{"compound": "Fe2InKO5", "space_group": "C2/c", "method": "r²SCAN+U", "volume per atom [A^3/atom]": 13}
{"compound": "Cu2Sn2Th", "space_group": "P2_1/m", "method": "DFT (r2SCAN)", "volume per atom [A^3/atom]": 21}
{"compound": "Li2O2V", "space_group": "P-3m1", "method": "hybrid DFT (HSE06)", "theoretical band gap Eg [eV]": 3.7}
{"compound": "MoCrB4", "space_group": "R3m", "method": "DFT (r2SCAN)", "net magnetization [μ_B/atom]": 0.0}
{"compound": "AgSbSn3Te5", "space_group": "Cm", "method": "r²SCAN+rVV10", "enthalpy of formation [eV per atom]": -0.2}
{"compound": "B5BeMn2", "space_group": "Cm", "method": "DFT (r2SCAN)", "net magnetization [μ_B/atom]": 0.0}
{"compound": "CaClMnO2", "space_group": "C2/m", "method": "r²SCAN+U", "enthalpy of formation [eV per atom]": -2.5}
{"compound": "CsFeS2", "space_group": "Immm", "method": "r²SCAN+rVV10", "theoretical band gap Eg [eV]": 1.4}
{"compound": "O2V(M)", "method": "r²SCAN+U", "remark": "the magnetic order is undecided", "largest site-resolved magnetic moment [μB]": 0.82, "volume magnetization μ0M [T]": 0.39, "energetic preference for ferromagnetism over the lowest-lying alternative ordering [meV per magnetic atom]": 0.4}
{"compound": "Al2LaPd2", "space_group": "P4/nmm", "method": "DFT (PBEsol)", "theoretical density [g cm⁻³]": 7.00, "N(EF) [per eV per atom]": 0.77}
{"compound": "Be2PtRu", "space_group": "Fm-3m", "method": "DFT (r2SCAN)", "enthalpy of formation [eV per atom]": -0.5}
{"compound": "Fe3Te", "space_group": "Pmmn", "method": "r²SCAN+rVV10", "volume per atom [A^3/atom]": 17}
{"compound": "AuGd2O5Rb", "space_group": "P4/mbm", "method": "DFT (PBE)", "theoretical band gap Eg [eV]": 1.5}
{"compound": "Cs2PtTe3", "space_group": "C2/m", "method": "optB86b-vdW", "net magnetization [μ_B/atom]": 0.0}
{"compound": "BSe3Tl3", "space_group": "P2_1/m", "method": "DFT (r2SCAN)", "theoretical density [g cm⁻³]": 7.13, "energy relative to competing phases [meV atom⁻¹]": -9, "cohesive energy Ec [eV per atom]": 3.26}
{"compound": "BeLiPd", "space_group": "P4/nmm", "method": "DFT (r2SCAN)", "net magnetization [μ_B/atom]": 0.0}